Computed values

a-Ta2O5 with a surface OH coverage of 4.7 per nm², MoO2Cl2 adsorbed on a full inhibitor layer of ethanol (bound by EtOH + OH* → C2H5O* + H2O; 4.7 per nm²), simulation cell cross-section 1.27 nm²; ωB97M-V//r2SCAN+rVV10 (remark: not checked against measurements; one patch of a glass that a learned potential made; the slab has a lower form); E_ads of the molecule (negative = bound) -0.98 eV
a-SiO2 with a surface OH coverage of 4.1 per nm², tetrakis(dimethylamido)zirconium adsorbed on a full inhibitor layer of bis(dimethylamino)dimethylsilane (bound by SiMe2(NMe2)2 + H* → SiC4H12N* + C2H7N; 2.1 per nm²), simulation cell cross-section 1.45 nm²; HSE06-D3(BJ)//r2SCAN+rVV10 (remark: not checked against measurements; one patch of a glass that a learned potential made; the slab has a lower form); E_ads of the molecule (negative = bound) -0.77 eV
bare Cu(111) surface, hexamethyldisilazane adsorbed, simulation cell cross-section 0.88 nm²; optB88-vdW//r2SCAN+rVV10 (remark: not checked against measurements; crowded by its periodic images); E_ads of the molecule (negative = bound) -0.86 eV
amorphous Al2O3 with 7.2 OH per nm², phenylphosphonic acid adsorbed, 1.11 nm² cell; r2SCAN+rVV10 (remark: not checked against measurements; includes a surface proton's move; one patch of a glass that a learned potential made; the slab has a lower form); E_ads of the molecule (negative = bound) -2.56 eV
bare Mo(110), Mo(C6H6)2 adsorbed on a full inhibitor layer of (dimethylamino)trimethylsilane (bound by SiMe3(NMe2) → SiC5H14N* + ½ H2; 2.0 per nm²), less one molecule per cell,, 1.54 nm² cell; r2SCAN+rVV10 (remark: not checked against measurements; a structure isn't fully relaxed); E_ads of the molecule (negative = bound) -3.09 eV
amorphous HfO2 with 6.7 OH per nm², tetrakis(ethylmethylamido)hafnium adsorbed on a full inhibitor layer of butanethiol (bound by BuSH + OH* → C4H9S* + H2O; 3.3 per nm²), less one molecule per cell,, 1.19 nm² cell; HSE06-D3(BJ)//r2SCAN+rVV10 (remark: not checked against measurements; one patch of a glass that a learned potential made); E_ads of the molecule (negative = bound) -1.24 eV
bare TiN(100), tricarbonyl(2,3-dimethylbutadiene)ruthenium adsorbed on a full inhibitor layer of bis(dimethylamino)dimethylsilane (bound by SiMe2(NMe2)2 → SiC4H12N* + C2H6N*; 1.1 per nm²), less one molecule per cell,, 1.78 nm² cell; optB88-vdW//r2SCAN+rVV10 (remark: not checked against measurements); E_ads of the molecule (negative = bound) -1.50 eV
amorphous Si3N4, surface groups: 4.3 NH2/nm² + 4.3 NH/nm², bis(ethylbenzene)molybdenum adsorbed on a full inhibitor layer of acetic acid (bound by AcOH + NH2* → C2H3O2* + NH3; 4.3 per nm²), less one molecule per cell,, simulation cell cross-section 1.16 nm²; HSE06-D3(BJ)//r2SCAN+rVV10 (remark: not checked against measurements; one patch of a glass that a learned potential made; the slab has a lower form); E_ads of the molecule (negative = bound) -1.10 eV
bare Ru(0001) surface, hexamethyldisilazane adsorbed, simulation cell cross-section 1.01 nm²; optB88-vdW//r2SCAN+rVV10 (remark: not checked against measurements); E_ads of the molecule (negative = bound) -0.88 eV
bare W(110) surface, dichlorobis(cyclopentadienyl)hafnium adsorbed on a full inhibitor layer of aniline (bound by aniline → C6H6N* + ½ H2; 2.0 per nm²), less one molecule per cell,, simulation cell cross-section 1.48 nm²; r2SCAN+rVV10 (remark: not checked against measurements); E_ads of the molecule (negative = bound) -1.72 eV
hydroxylated (-111) surface of monoclinic ZrO2, with 4.5 bridging OH groups per nm², tricarbonyl(trimethylenemethane)ruthenium adsorbed on a full inhibitor layer of butanal (bound by butanal + H* → C4H9O*; 3.0 per nm²), simulation cell cross-section 1.33 nm²; optB88-vdW//r2SCAN+rVV10 (remark: not checked against measurements); E_ads of the molecule (negative = bound) -0.75 eV
a-TiO2 with a surface OH coverage of 4.1 per nm², dichlorobis(cyclopentadienyl)hafnium adsorbed, simulation cell cross-section 1.46 nm²; optB88-vdW//r2SCAN+rVV10 (remark: not checked against measurements; one patch of a glass that a learned potential made); E_ads of the molecule (negative = bound) -1.49 eV
Cu2O(100) with 5.6 bridging OH per nm² (a model of copper's native oxide), tetrakis(dimethylamido)hafnium adsorbed on a full inhibitor layer of acetic acid (bound by AcOH + OH* → C2H3O2* + H2O; 5.6 per nm²), 1.43 nm² cell; optB88-vdW//r2SCAN+rVV10 (remark: not checked against measurements); E_ads of the molecule (negative = bound) -0.62 eV
bare WC(0001), ending in W, HfCl4 adsorbed, simulation cell cross-section 0.88 nm²; optB88-vdW//r2SCAN+rVV10 (remark: not checked against measurements; a lower, reacted state exists; the adsorbed molecule has a nearly broken bond); E_ads of the molecule (negative = bound) -2.35 eV